DFT results

1. ordered Hf0.2Zr0.8N (space group I4/mmm): DFT (LDA) density of states within about 0.2 eV of the Fermi level 0.312 states/eV per atom
2. C2CoNi4RhZn2 (space group I4/mmm): DFT-HSE06 density of states within about 0.2 eV of the Fermi level 0.323 states/eV per atom, shear modulus (Hill average) 93.46 GPa, Young's modulus (Hill average) 245.9 GPa, elastic constant C11 311.2 GPa, elastic constant C12 195.7 GPa, elastic constant C13 126.0 GPa